1. non-crystalline Ga-Zn oxide of metal composition Ga:Zn = 5:1, Ga atom (neighbours O at 1.85, 1.85, 1.86 and 1.92 Å; nearest metal Ga at 2.81 Å; 1.89 Å from the defect) at an O vacancy (charge +2; the missing O was bonded to 3 Ga; nearest metals Ga at 1.9 Å, Ga at 2.6 Å, Ga at 2.8 Å, Ga at 3.0 Å and Ga at 3.0 Å): HSE06 ΔSCF on r²SCAN geometries (remark: not checked against measurements; a learned potential made the glass; includes a lasting rearrangement of the glass; without the cell's charged background, about 0.2 eV higher per unit of positive charge) Ga 2p core-level binding energy shift relative to the Ga average in the defect-free film 0.38 eV
2. Si3H8(ads) → SiH3SiH2(ads) + SiH3(ads) on NbSi2(10-12) (Si termination, I precoverage 5.2 nm⁻²), supercell area of 1.53 nm²: optB88-vdW//rev-vdW-DF2 (remark: not checked against measurements; an adsorbed state may be short-lived; the layer rearranges into a higher form than its reference, and a lower one may exist) ΔEr (each adsorbed species calculated separately) -0.94 eV
3. amorphous indium gallium zinc oxide with an atomic ratio of In:Ga:Zn = 2:3:1, O atom (neighbours In at 2.08 Å (which has 5 O), Ga at 2.11 Å (5 O), In at 2.14 Å (5 O), Zn at 2.14 Å (4 O); 2.79 Å from the defect) at an O vacancy (charge +2; the missing O was bonded to 1 In, 1 Ga and 1 Zn; nearest metals Zn at 2.3 Å, In at 2.4 Å, Ga at 2.6 Å, In at 3.0 Å and In at 3.2 Å): DFT (r2SCAN) (remark: not checked against measurements; a learned potential made the glass; includes a lasting rearrangement of the glass; without the cell's charged background, about 0.2 eV higher per unit of positive charge; with the core hole its sign may differ) O 1s binding energy shift in the initial-state approximation, relative to the O mean in the pristine film 0.38 eV, initial-state O 1s core-level binding energy shift relative to the same atom in the defect-free structure 0.77 eV
4. rhombohedral BTO, magnesium at the titanium position (Mg_Ti), atoms exchanged with reservoirs of the pure elements: hybrid DFT (HSE06) (remark: a hybrid suits this metal reservoir poorly; not checked against measurements) formation energy (EF = Eg/2) 3.72 eV, stable charge state q at midgap EF -2 e, formation energy (charge +1, Fermi level at VBM) 5.56 eV, formation energy (charge 0, Fermi level at VBM) 6.09 eV, formation energy (charge -2, Fermi level at VBM) 7.88 eV
5. Si(100)(2×1) with 0.5 ML OH and 0.5 ML H paired on each dimer, with OH confined to one side of the row, C atom (bonded to 3 H and N; one of 4 alike) of intact adsorbed Hf(NEtMe)4, surface coverage 0.42 nm⁻²: PBEsol ΔSCF on r²SCAN+rVV10 geometries (remark: its lab check passed, but had no case like this; the surface is metastable, as it has a lower form; at best metastable, as a reacted form is lower) BE(C 1s) relative to E_vac of the surface prior to adsorption (single-line experimental calibration) 289.72 eV
6. gaseous WH2Cl4, name: tetrachlorodihydridotungsten: G0W0@ωB97X-D3(BJ)//ωB97X-D3(BJ) (remark: not checked against measurements) binding energy of occupied level 1 counted down from the HOMO, degenerate levels counted once 10.5 eV, binding energy of occupied level 2 counted down from the HOMO, degenerate levels counted once 11.4 eV, binding energy of occupied level 3 counted down from the HOMO, degenerate levels counted once 11.8 eV, binding energy of occupied level 4 counted down from the HOMO, degenerate levels counted once 12.8 eV, binding energy of occupied level 5 counted down from the HOMO, degenerate levels counted once 13.2 eV, binding energy of occupied level 6 counted down from the HOMO, degenerate levels counted once 13.5 eV
7. pristine (110) face of NiAl, ordered monolayer of the carboxylic acid C9H18O2 (R-COOH → RCOO* + ½ H2, R = octyl), areal density 3.46 nm⁻², 2-molecule supercell: BEEF-vdW on rev-vdW-DF2 geometries (remark: this kind of calculation missed its lab check; such changes were mostly too negative) work function shift relative to the uncoated surface -1.52 eV
8. WCl5 on hydroxylated w-ZnO(0001) with 5.6 bridge-bonded OH per nm², molecular adsorption, coverage 0.92 nm⁻²: r²SCAN+rVV10 (remark: the slab has an unscreened polarization field; at best metastable, as a reacted form is lower in r2SCAN+rVV10; a bond of the surface opens) q_ads (Bader, net) -0.52 e, adsorption-induced vacuum level shift 2.39 eV, absolute Hirshfeld spin moment of the adsorbate 1.03 μB
9. a single Mn adatom on Pt(111), unreacted with the surface: DFT (PBEsol) (remark: the same calculation in r2SCAN+rVV10 missed its lab check) E_bind vs. free atom (> 0 if bound) 4.36 eV
10. β-Si3N4(0001) surface with 6.0 OH groups and 6.0 NH groups per nm², etch step (*N)2(*NH)SiF + HF(g) + NH3(g) → (*N)(*NH)SiF2 + *NH + NH3(g) (HF breaking the Si-N back bond (to *N), with NH3 as the proton's relay), cell area 1.50 nm²: RPBE//r²SCAN+rVV10 (remark: not checked against measurements; a proton is already shared or passed in the adsorbed state; the surface is metastable, as it has a lower form) pre-reaction coadsorption energy of the two molecules (negative values indicate binding) -0.76 eV
11. decomposition of surface-bound MoO2I2 to surface-bound MoOI2 and O on Mo(321) with 12.6 coadsorbed NH per nm², supercell area of 1.11 nm²: harmonic transition-state theory on optB88-vdW//rev-vdW-DF2 (remark: the same calculation in rev-vdW-DF2 missed its lab check on clean surfaces' barriers; the barrier may be too high, as the path starts above the reactants' lowest state; the layer rearranges into a higher form than its reference, and a lower one may exist; may be too fast, as any rise to the separated fragments isn't counted) log10 of the unblocked reaction probability per gas-surface encounter at 300 °C (no blocking by the layer) 0.0
12. hydroxylated α-Al2O3(0001), with 15.3 bridging OH per nm², band of the O-H stretch of hydrogen-bonded OH bonded to two Al (the 4th highest in wavenumber of 4 such; one mode per cell) at the reacting site after the step O-H* + (O)2HfCl2* → (O)3HfCl* + HCl (earlier: HfCl4 binds at O-H and loses Cl as HCl, then the grafted group loses Cl as HCl to another O-H), 1.4 nm² cell: DFT (PBEsol) (remark: not checked against measurements; the product may have lower forms; rough, from few k-points) IR intensity per cell summed over both in-plane directions 780 km/mol
13. a-Si:H with C_H = 10 at.% (simulation cell: H12Si108), one Kr atom, at one cell's bottleneck, in a ring of 8 Si atoms, centred 2.17 Å from the nearest atom of the undisturbed glass, closest contact Kr to Si 2.82 Å: PBE0-D3(BJ) on r²SCAN+rVV10 geometries (remark: not checked against measurements; a learned potential made the glass; bonds of the glass change; a lower path may be missing) bottleneck energy of the easiest permeation path through the glass, relative to the permeant in vacuum 5.30 eV, activation energy for diffusion, from the most stable site to the top of the easiest path through the glass 5.49 eV
14. two-HF pathway for Si–O cleavage in the Si(OSiH3)3-OSiH3 model of SiO2 in aqueous solution, 3 more waters included explicitly, 1 mol dm⁻³ etchant with its components already associated, proceeds associatively: r²SCAN-D4/SMD//B3LYP-D4 (remark: this method missed its lab check; in ωB97M-V/SMD it lies below a neighboring minimum, so is no barrier from that side) relative free energy of the second transition structure (H transfer) at 25 °C, with the sum of the isolated reactants set to zero 49.4 kJ mol⁻¹
15. the transition state of the gas-phase protolysis HfI4 + CH3CH(CH3)OH → Hf(CH3CH(CH3)O)I3 + HI, singlet path: ωB97X-D3(BJ) r_Hf–I (breaking bond) 3.11 Å, Hf–I Mayer BO (bond being broken) 0.39, r_H–O (breaking bond) 1.50 Å, H–O Mayer BO (bond being broken) 0.15, r_Hf–O (forming bond) 1.97 Å, Mayer's bond order for the nascent hafnium-oxygen bond 0.92
16. hafnium silicate [I41/amd], silicon-fluorine pair (Si_Hf–F_O), charge +2, spin 1/2, about C1 symmetry, nucleus: O with 1 Si at 1.64 Å and 2 Hf at 2.15 to 2.23 Å, 2.55 Å from the atom with the most spin: r²SCAN on HSE06 geometries (remark: in a test radical the isotropic part was over 25% off the all-electron value) isotropic part of the ¹⁷O hyperfine tensor -19.6 MHz, axial component of the ¹⁷O hyperfine tensor, (A∥ − A_iso)/2 -18.6 MHz
17. Si-Si bond cleavage in SiH(SiH3)2-SiH3 (a cluster model of silicon) by F⁻ in aqueous solution, explicit solvation by 2 further H2O, 1 mol dm⁻³ etchant, by an associative mechanism: r²SCAN-D4/SMD//B3LYP-D4 (remark: this method missed its lab check; the change with temperature is unreliable) base-10 logarithm of the per-bond Eyring rate in s⁻¹ at 80 °C and an etchant concentration of 1 mol L⁻¹ -3.9
18. near-interface Si dangling bond with three Si back-bonds at HfO2/Si(001), 0.7 Å into the Si from interface 2, the lower (001) face of Si against HfO2, total charge 0, reaction: Si-H + H′2 → Si-H′ + HH′: r²SCAN+rVV10 + transition-state theory with a kT/h prefactor (remark: one path at one site in one model; the same calculation in HSE06 missed its lab check) log10 of the ZPE-corrected forward rate constant in s⁻¹ at 125 °C -9.7, log10 of the ZPE-corrected forward rate constant in s⁻¹ at 400 °C -0.2, log10 of the ZPE-corrected reverse rate constant in s⁻¹ at 125 °C -4.2, log10 of the ZPE-corrected reverse rate constant in s⁻¹ at 400 °C 3.0
19. hydroxylated α-cristobalite SiO2(101) with 4.9 single silanols per nm², reaction O-Fe(C5H5)* + N2H4 → O-Fe(NHNH2)* + CpH (co-reactant's ligand exchange; following O-H* + FeCp2 → O-Fe(C5H5)* + CpH; the grafted Fe is bonded to one O and one OH of the surface), 1.63 nm² supercell: r²SCAN+rVV10 d(H–C) at the TS (bond formed) 1.26 Å, d(Fe–N) at the TS (bond formed) 1.97 Å, R(N-H) in the transition-state geometry, bond broken 1.55 Å, length of the shortest of 5 scissile Fe–C bonds in the TS geometry 2.18 Å, length of the longest of 5 scissile Fe–C bonds in the TS geometry 2.81 Å, lower bound on the TS imaginary frequency 796 cm^-1
20. H at a subsurface interstitial site of Si-terminated TaSi2(10-12), adsorbate density 9.8 H nm⁻² (10/cell), lowest-energy position of the weakest-bound atom for depths from 2.15 to 4.3 Å, remaining adsorbates on the surface: rev-vdW-DF2 (remark: this method missed its lab check on pure metals; reference state: metastable, as a structure with another adatom moved lies lower) energy difference ΔE with respect to H at the surface adsorption site 0.82 eV
21. gaseous IF, name: iodine monofluoride: binary-encounter-Bethe (BEB) theory on G0W0 levels//ωB97X-D3(BJ) (remark: not checked against measurements) total electron-impact ionization cross section at 100 eV 5.76 Å², total electron-impact ionization cross section at 200 eV 4.59 Å², total electron-impact ionization cross section at 500 eV 2.73 Å², total electron-impact ionization cross section at 1000 eV 1.66 Å²
22. monoclinic zirconium dioxide [P21/c], ruthenium at the zirconium position (Ru_Zr), charge +1, spin 3/2, about C1 symmetry, nucleus: O with 1 Ru at 2.04 Å and 3 Zr at 2.19 to 2.34 Å, 2.04 Å from the atom with the most spin: hybrid DFT (HSE06) isotropic part of the ¹⁷O hyperfine tensor -4.12 MHz, axial component of the ¹⁷O hyperfine tensor, (A∥ − A_iso)/2 2.90 MHz, ¹⁷O nuclear quadrupole coupling e²Qq/h -3.47 MHz, asymmetry parameter η 0.08, net unpaired spin inside the atomic Voronoi polyhedron 0.082 electrons, s-orbital spin population in the atom's PAW sphere 0.002 electrons
23. amorphous HfAl2O5, one N2 molecule, at one cell's bottleneck, in a ring of 3 Al, 2 Hf and 5 O atoms, centred 1.62 Å from the nearest atom of the undisturbed glass, closest contact N to O 2.20 Å: r²SCAN on r²SCAN+rVV10 geometries (remark: not checked against measurements; a learned potential made the glass; bonds of the glass change; for the intact gas, which may also react with the glass) bottleneck energy of the easiest permeation path through the glass, relative to the permeant in vacuum 4.80 eV, activation energy for diffusion, from the most stable site to the top of the easiest path through the glass 3.60 eV
24. SiO2 on Si0.75Ge0.25(110) strained to Si, Si dangling bond (backed by three Si, a centre of the Pb family) near the interface, 0.9 Å into the Si0.75Ge0.25 from interface 1, total charge 0, reaction: Si-H + HF → Si-F + H2: DFT (r2SCAN) (remark: one path at one site in one model; only H's modes are counted; not checked against measurements) vibrational zero-point term in the forward activation barrier for ¹H -0.128 eV, zero-point energy of the transition state minus that of the reactant state, with deuterium -0.091 eV, zero-point shift of the backward barrier, protium -0.001 eV, zero-point energy correction to the reverse barrier for deuterium -0.001 eV, zero-point energy correction to the reaction energy, with hydrogen -0.127 eV, ΔE_ZPE (reaction, D) -0.090 eV